Simulation summary

Within MS0, a neutral missing Rh atom (VRh) (next to 3 Ga and 5 Sc) in trigonal Sc2Rh3Ga (P-3m1) (supercell of 36 atoms) is found to have a DOS within ~0.4 eV of E_F of 0.311 states/eV per atom.
Substitutional Zr on the Ti site (ZrTi) in hexagonal Ti2Nb2GaC3 (P6_3/mmc) (25% Zr-doped) was studied in HSE06 hybrid DFT, where its DOS within ~0.4 eV of E_F equals 0.363 states/eV per atom.
Within HSE06 hybrid DFT, Si substituting for P (next to 1 Al and 3 Ga) in Ga2Al3N3P2 (R3m) (1 in 8) is found to have a DOS within ~0.4 eV of E_F of 0.068 states/eV per atom.
Bi substituting for Sb in Sc2SbO2 (I4/mmm) (1 in 5) was studied in DFT (PBEsol), where its DOS within ~0.4 eV of E_F equals 0.129 states/eV per atom.